First-principles data

## Hf$_{2}$BN(100) surface [Cmcm, orthorhombic], 8.3 Å thin film
r2SCAN+SOC results
remark: doubtful: it includes the strain energy of another functional's geometry
surface energy: 2.8 J/m²

## CaGeO3 perovskite [Pnma], (001) surface, 7.9 Å film
SCAN+rVV10 results
remark: doubtful: it includes the strain energy of another functional's geometry
surface energy: 1.5 J/m²

## Ba$_{6}$PtAs$_{2}$(010) surface [C2/m, monoclinic], 4.6 Å thin film
rMS-RPBEl results
remark: doubtful: it includes the strain energy of another functional's geometry
surface energy: 0.4 J/m²

## Y$_{2}$PtSi(010) surface [Amm2, orthorhombic], 5.9 Å thin film
PET-OMAD-S (machine-learned potential) results
surface energy: 1.4 J/m²